Compound & Symmetry & Case & Functional & Volume in LDA [Å³ per atom] & Formation energy in LDA [eV per atom] \\
\hline
MgBeSi2P4 & I-4 & compare: mixture & DFT-LDA & 18.17 & -0.361 \\
Y3InN & Pm-3m & compare: mixture & DFT-LDA & 20.98 & -1.231 \\
La$_{3}$Ge$_{2}$Si$_{2}$ & C2/m & compare: mixture & DFT-LDA & 23.45 & -0.811 \\
Y2Rh2Au & Cmmm & compare: elements & DFT-LDA & 19.68 & -0.741 \\